Simulation summary

Compound & Space group & System & Functional & Result & observed \\
\hline
ordered Ga0.75Al0.25N & P-43m, cubic & biaxial ε_∥ = +3%, (110) plane & DFT-LDA & mass density 5.329 g/cm3; ⟨d_NN⟩ 1.924 angstrom; shortest Ga–neighbor distance in the first coordination shell 1.947 angstrom; largest Ga–ligand distance in the first coordination shell 1.977 angstrom; ε_zz (z normal to the (110) plane) -1.477 % & - \\
B1 AgCl & - & biaxial ε_∥ = -1%, (111) plane & GGA-PBE & low-frequency dielectric constant 14.8 & unstrained AgCl (cerargyrite, Fm-3m): static permittivity 12.3 \\